* symmetric Σ5 [001] tilt grain boundary on the (210) plane of CsCl-type NiAl containing Mn in place of Ni, solute concentration per unit boundary area: 2.73 nm⁻²: r2SCAN + Landauer transport (remark: this method missed its lab check on pure metals' clean boundaries; what a magnetic solute adds depends strongly on the functional; may not be converged) AR_↑ 1.68 fΩ m², specific resistance, ↓ spin channel only 3.07 fΩ m²
* Ti substituting for Al at the Σ11 (113)[1-10] symmetric tilt grain boundary in L12 Al3Sc, 1.81 solute atoms per nm²: r2SCAN + Landauer transport (remark: this method missed its lab check on pure metals' clean boundaries; the functionals differ widely on the added resistance; what a magnetic solute adds depends strongly on the functional; the functionals differ on the solute's moment; may not be converged) AR_↑ 3.16 fΩ m², specific resistance, ↓ spin channel only 2.91 fΩ m²